First-principles data

Task: estimate the r²SCAN result for hexagonal Y₂Mo₃N₆ in P6̄2m.
Answer: ρ 7.01 g/cc and cohesive energy (E_coh) 6.00 eV per atom

Task: estimate the r²SCAN result for monoclinic MnFeSi₅ in P2₁/m.
Answer: formation energy per atom -0.1 eV per atom